Mo<sub>3</sub>ZrS<sub>6</sub>Te<sub>2</sub> (P3m1, No. 156), neutral antisite Mo on the Te sublattice (Mo<sub>Te</sub>) (site 1 of 2), 36-atom host supercell, chemical potentials taken from the elemental phases by rev-vdW-DF2 => ΔE<sub>f</sub> 3.62 eV
Ga<sub>4</sub>NP<sub>2</sub>As (P-4m2, No. 115), neutral As vacancy (V<sub>As</sub>), 32-atom host supercell, chemical potentials taken from the elemental phases by DFT (PBEsol) => ΔE<sub>f</sub> 2.47 eV
H<sub>2</sub>V<sub>2</sub>O<sub>5</sub> (C2/m, No. 12), (100) slab, 11.9 Å thick film by GAM => work function Φ 5.24 eV
hafnium silicide Hf<sub>5</sub>Si<sub>3</sub> (P6<sub>3</sub>/mcm, No. 193), Zn substitutional on Si (Zn<sub>Si</sub>), 1/12 substitution by DFT (r2SCAN) => electronic DOS in a window of about ±0.4 eV centered on the Fermi energy 0.449 states/eV per atom
rutile SnO<sub>2</sub>, (101) slab, 5.3 Å thick film by SCAN (remark: doubtful: it includes the strain energy of another functional's geometry) => surface energy σ 1.71 J m-2
A15 IrV<sub>3</sub>, Pt substitutional on Ir (Pt<sub>Ir</sub>), 1/8 substitution by optB86b-vdW => electronic DOS in a window of about ±0.4 eV centered on the Fermi energy 0.894 states/eV per atom
intermetallic WAgCu (I4mm, No. 107) by SevenNet-l3i5 (machine-learned potential) => elastic constant C<sub>44</sub> 79.10 GPa, Poisson's ratio ν<sub>H</sub> in the Hill approximation 0.390, polycrystalline longitudinal elastic wave velocity v<sub>l</sub> 4.150 km s⁻¹, v<sub>t</sub> (polycrystal) 1.765 km s⁻¹, θ<sub>D</sub> from elastic constants 240.2 K
orthorhombic V2TiMoO8 (Immm, No. 71) by hybrid DFT (HSE06) => magnetic moment per atom 0.33 μ_B/atom
intermetallic Pt<sub>2</sub>Au<sub>13</sub> (P-1, No. 2), neutral Pt vacancy (V<sub>Pt</sub>), 30-atom host supercell, Au-rich regime by hybrid DFT (HSE06) (remark: doubtful: it includes the strain energy of another functional's geometry) => ΔE<sub>f</sub> 0.65 eV
intermetallic Ti<sub>2</sub>VAu (P4<sub>2</sub>/mmc, No. 131) by HSEsol => electronic DOS in a window of about ±0.4 eV centered on the Fermi energy 0.673 states/eV per atom
TiCo (Pnma), (010) surface, 6.1 Å film by DFT (r2SCAN) => average nearest-neighbor distance 2.366 Å, slab thickness d between the centres of the outermost atoms 3.980 Å, shortest interatomic contact 2.345 Å
vanadium tin oxide VSn<sub>2</sub>O<sub>6</sub> (C2/m, No. 12) by DFT (r2SCAN) => density ρ 6.017 g/cm3, average nearest-neighbor distance 1.975 Å, cell length a 14.53 Å, lattice parameter b 3.134 Å, lattice parameter c 4.674 Å, lattice parameter β (conventional cell) 94.74 deg
intermetallic TiAl<sub>3</sub> (I4/mmm, No. 139), Ta substitutional on Al (Ta<sub>Al</sub>) (site 5 of 5), 4.17% Ta doping by r2SCAN+rVV10 => electronic DOS in a window of about ±0.4 eV centered on the Fermi energy 0.389 states/eV per atom
AgSbH5F (I4mm) by HLE17 => electronic DOS in a window of about ±0.4 eV centered on the Fermi energy 0.055 states/eV per atom
paraelectric Al<sub>2</sub>BaO<sub>4</sub>, Pb substitutional on Al (Pb<sub>Al</sub>), 25% Pb doping by optPBE-vdW => net spin magnetization integrated over the cell 0.975 μB, maximum local spin moment 0.204 μB
intermetallic Ir<sub>3</sub>Zn (I4/mmm, No. 139), (100) slab, 5.7 Å thick film by DFT (r2SCAN) => work function Φ 5.34 eV
intermetallic YPd<sub>2</sub>Ga (Pnma, No. 62), (110) slab, 7.6 Å thick film by hybrid DFT (HSE06) => electronic DOS in a window of about ±0.2 eV centered on the Fermi energy 0.376 states/eV per atom
intermetallic TiNb<sub>2</sub>Ga<sub>4</sub> (I4/mmm, No. 139), vanadium substitutional on Ti, 1/4 substitution by DFT (r2SCAN) => energy of substitution 1.15 eV
CdK<sub>2</sub>GeSeS<sub>3</sub> (Cm, No. 8) by hybrid DFT (HSE06) => average distance from Se to its 2 nearest neighbors 2.536 Å, average distance from S to its 2 nearest neighbors 2.411 Å
intermetallic MgRh<sub>2</sub>In (Fm-3m, No. 225), (110) slab, 6.6 Å thick film by DFT (r2SCAN) => surface energy σ 1.66 J m-2
CuAu-type IrNb by DFT (r2SCAN) => electronic DOS in a window of about ±0.4 eV centered on the Fermi energy 0.781 states/eV per atom
barium strontium chromium fluoride BaSr<sub>2</sub>CrF<sub>8</sub> (P-1, No. 2), (110) slab, 3.5 Å thick film by DFT (PBEsol) => magnetic moment per atom 0.33 μ_B/atom
magnesium cadmium iodide MgCdI<sub>4</sub> (P2/m, No. 10) by DFT (r2SCAN) (remark: doubtful: it includes the strain energy of another functional's geometry) => heat of formation -1.13 eV atom⁻¹
ZrHfS<sub>2</sub>Se<sub>2</sub> (Pm, No. 6), freestanding sheet, 2 ML by optB88-vdW => directionally averaged hole effective mass (harmonic mean) 0.214 m₀
intermetallic Sc<sub>4</sub>Ag<sub>2</sub>ZnGa (R-3m, No. 166), (11-20) slab, 7.1 Å thick film by hybrid DFT (HSE06) => work function Φ 3.90 eV
intermetallic ZrAgAl (P6<sub>3</sub>/mmc, No. 194), (11-20) slab, 9.1 Å thick film by EAM (force field) => surface energy σ 1.12 J m-2
rhombohedral Ag3Rb2CsAsP (#160) by PET-OMat-S (machine-learned potential) => atomic volume 31.9 Å^3/atom
intermetallic MgY<sub>6</sub>Ru<sub>5</sub> (C2/m, No. 12), Ag substitutional on Ru (Ag<sub>Ru</sub>) (site 3 of 3), 1/10 substitution by hybrid DFT (HSE06) (remark: doubtful: it includes the strain energy of another functional's geometry) => energy of substitution 0.02 eV
TaZr<sub>3</sub>Se<sub>7</sub>Te (Cm, No. 8), freestanding sheet, 2 ML by rVV10 => cleaving energy 0.43 J m-2
WPd3 (I4/mmm), (100) surface, 3.8 Å film by DFT (PBEsol) (remark: doubtful) => electronic DOS in a window of about ±0.2 eV centered on the Fermi energy 1.110 states/eV per atom
barium iron tin oxide Ba<sub>3</sub>Fe<sub>2</sub>SnO<sub>9</sub> (P4/mmm, No. 123) by PBEsol+DMFT => maximum PM-phase persistent d-shell moment 3.848 μB, largest instantaneous d-shell moment m<sub>inst</sub> 3.998 μB
RhPd2Cu5 (I4/mmm), neutral Rh-on-Pd antisite, 32-atom cell, from the pure elements by r2SCAN+SOC (remark: doubtful: it includes the strain energy of another functional's geometry) => ΔE<sub>f</sub> 0.59 eV